Calculated properties

r2SCAN+U predicts that KRa2Ni2F9 [R3m] has an electron eff. mass (ab plane) of 6.8 m_e.
DFT-r2SCAN gives CdTaSbO6 [P-31c] an electron eff. mass (ab plane) of 0.37 m_e and a me*[001] of 1.1 m_e.
r2SCAN+U predicts that Co3Mn3Ti2O16 [Cm] has a me*[010] of 7.1 m_e.
r2SCAN+U predicts that Ca2YWO6 [C2/m] has an effective electron mass at 4° to the a* axis of 0.89 m_e, a me*[010] of 1.4 m_e and an electron effective mass me* at 4° from c of 1.5 m_e.
r2SCAN+rVV10 gives C6H15BrN2O4 [P2_1] a me*[010] of 7.3 m_e, a conduction-band effective mass at 15° from the a axis of 17 m_e and a me* at 15° from the ab-plane normal of 31 m_e.
r2SCAN+rVV10 predicts that Cs2MnSiS4 [Fddd] has a me*[010] of 2.4 m_e, an electron m* (∥ a) of 3.9 m_e and a me*[001] of 9.1 m_e.
r2SCAN+rVV10 predicts that NH4PO3 [P212121] has a me*[010] of 0.51 m_e, a me*[001] of 0.52 m_e and an electron m* (∥ a) of 0.52 m_e.
r2SCAN+U gives Fe5O7F3 [Pmn2_1] a me*[001] of 2.3 m_e and a me*[010] of 3.1 m_e.
DFT-r2SCAN gives Zr2Pt2SnGe [Pm] a me*[010] of 0.96 m_e, an electron effective mass me* at 16° from c of 0.98 m_e and an effective electron mass at 16° to the a* axis of 0.99 m_e.
r2SCAN+rVV10 predicts that C3H3AgN2 [Pbca] has an electron m* (∥ a) of 0.78 m_e, a me*[010] of 1.0 m_e and a me*[001] of 19 m_e.
r2SCAN+rVV10 predicts that SrMgBiF [P4/nmm] has an electron eff. mass (ab plane) of 0.20 m_e and a me*[001] of 1.0 m_e.
r2SCAN+U gives MgCo4(P2O7)4 [P1] an electron effective mass me* at 3° from c of 28 m_e.
r2SCAN+U gives Li4PbNiO6 [C2] an electron effective mass along a direction 10° from [101] of 0.93 m_e, a me*[010] of 1.9 m_e and an electron effective mass along a direction 9° from [10−1] of 5.7 m_e.
r2SCAN+U+rVV10 gives FeSn2O2Cl2 [C2/m] a conduction-band effective mass at 12° from the a axis of 0.23 m_e, a me*[010] of 0.63 m_e and a me* at 12° from the ab-plane normal of 1.7 m_e.
DFT-r2SCAN gives CdIr2O6 [P-31m] an electron eff. mass (ab plane) of 2.9 m_e and a me*[001] of 7.2 m_e.
DFT-r2SCAN predicts that K4NaF5 [R-3m] has an electron eff. mass (ab plane) of 0.55 m_e and a me*[001] of 0.58 m_e.
r2SCAN+rVV10 predicts that C4H4BrN2NaO3 [C2/c] has a me*[010] of 11 m_e, an electron effective mass along a direction 5° from [101] of 13 m_e and an electron effective mass along a direction 5° from [10−1] of 22 m_e.
r2SCAN+U+rVV10 predicts that CdCoCl4 [C2/m] has a me*[010] of 20 m_e.
r2SCAN+rVV10 predicts that C6H6AgClO4 [Cmcm] has a me*[001] of 0.46 m_e, an electron m* (∥ a) of 1.5 m_e and a me*[010] of 2.0 m_e.
r2SCAN+rVV10 gives C16H14F6N4O6S2Te2 [P-1] a me*[010] of 1.2 m_e.
DFT-r2SCAN gives huntite-type neodymium gallium borate an electron eff. mass (ab plane) of 0.58 m_e and a me*[001] of 0.78 m_e.
r2SCAN+rVV10 gives AgCuZnSiTe4 [I-4] an electron eff. mass (ab plane) of 0.16 m_e and a me*[001] of 0.22 m_e.
DFT-r2SCAN gives K3MnH5 [I4/mcm] an electron eff. mass (ab plane) of 4.7 m_e and a me*[001] of 3.7 m_e.
r2SCAN+rVV10 predicts that C4H12N2S2Zn [C2/c] has a me*[001] of 0.88 m_e, a me*[010] of 1.4 m_e and an effective electron mass along a* of 16 m_e.